1. P63/mcm Zr5Ge3(10-10) on Fm-3m Co2FeAl(110): r²SCAN+rVV10 shortest interatomic distance across the interface 2.45 Å
2. MAX-phase Ti2AlN (0001)/pyrite-type PdAs2 (100) interface: r²SCAN+rVV10 ideal work of separation 3.89 J/m², shortest interatomic distance across the interface 2.40 Å, work function difference (Ti2AlN minus PdAs2) -0.186 eV
3. 1L-Mg(OH)2/1L-W0.25Mo0.75Se2: r²SCAN+rVV10 with HSE06 band edges (remark: this method failed a lab check: barrier for holes) ΔE_v (W0.25Mo0.75Se2 relative to Mg(OH)2) 0.108 eV
4. F-43m InAs(100) on P4/nmm Bi2OS2(001): r²SCAN+rVV10 with HSE06 band edges ΔE_v (InAs relative to Bi2OS2) 0.947 eV, ΔE_c (InAs relative to Bi2OS2) 0.298 eV